dielectric-dependent r²SCAN hybrid on r²SCAN geometries run on SiC (F-43m), Si-site Ni at the Si core of the 90° Lomer dislocation, Burgers vector 1/2⟨110⟩, line along ⟨110⟩, glide plane (001), core structure: 5/7 ring, one defect per 12.3 Å of line (remark: the same calculation in r2SCAN missed its lab check in Si; the crystal between the cell's cores is strongly sheared) finished: segregation energy from the bulk (charge state -1) to the dislocation core (charge state 0), Fermi level at mid-gap, sign chosen so that positive means attraction = 0.94 eV